Simulation summary

The (010) surface of Sc5BiSe4 (Immm) (8.3 Å film) was studied in HSE06, where its electronic DOS in a window of about ±0.2 eV centered on the Fermi energy equals 0.425 states/eV per atom.
Within optB88-vdW, TaWReS6 (Cm, monoclinic) is found to have an effective mass of electrons of 0.94 m_0.
Sr3GaO (Pm-3m, cubic) was studied in OFR2, where its volume equals 26.3 Å³ per atom.
the HgZn2Te3 (100) surface (I-4m2, tetragonal) (film 4.4 angstroms in thickness) was studied in HSE12, where its computed electronic band gap equals 2.64 eV.
An In-on-W substitution (In_W) (site 2 of 2) in monoclinic WO3 (P21/c, monoclinic) (substitution level 1/8) was studied in BEEF-vdW (remark: doubtful), where its cell spin magnetic moment equals 3 μB.
Within PET-OMAD-S (machine-learned potential), a neutral missing Ca atom (v_Ca) in ordered Sr0.5Ca0.5ZnSi (P-3m1, trigonal) (24-atom supercell, referenced to the pure elements) is found to have a formation energy E_f of 3.44 eV.
MgSO4 (Pmn21, orthorhombic) was studied in r2SCAN, where its unit cell dimension a equals 5.907 Å, its lattice constant b equals 4.701 Å and its length of lattice vector c equals 4.624 Å.
A slab model of the (100) surface of SrMg2Ir2 (thickness ≈ 11 Å, indices referred to the ordered cell, Co substituted for the outermost Ir) was studied in HISS, where its maximum site-projected spin moment equals 1.868 μB.
The (010) surface of EuH2 (Pnma) (7.3 Å film) was studied in mBEEF, where its conduction band minimum below the vacuum level equals 1.59 eV.
Within PBEsol, zinc-blende FeN (F-43m) is found to have an electronic DOS in a window of about ±0.4 eV centered on the Fermi energy of 0.707 states/eV per atom.
Within TASK, ordered KScTe0.5Se0.5S (Cm, monoclinic) is found to have a mh* (harmonic average over directions) of 0.448 m_0.
beta-NaS was studied in mTASK, where its mh* (harmonic average over directions) equals 1.341 m_0.
Within HSE06, a neutral missing O atom (v_O) (site 1 of 2) in NaScPb2O6 (R3, rhombohedral) (30-atom supercell, referenced to the pure elements) (remark: doubtful: it includes the strain energy of another functional's geometry) is found to have a formation energy E_f of 1.82 eV.
the Sr2PtZn (100) surface (P21/m, monoclinic) (film 5.8 angstroms in thickness) was studied in HISS, where its electronic DOS in a window of about ±0.2 eV centered on the Fermi energy equals 0.497 states/eV per atom.
Within HSE06, P substituting for Si (site 5 of 7) in Si7C (Pm) (7.14% P) is found to have an electronic DOS in a window of about ±0.4 eV centered on the Fermi energy of 0.165 states/eV per atom.
the Ca3YZr2N6 (010) surface (C2/m, monoclinic) (film 15.1 angstroms in thickness) was studied in LDA, where its work function φ equals 3.65 eV.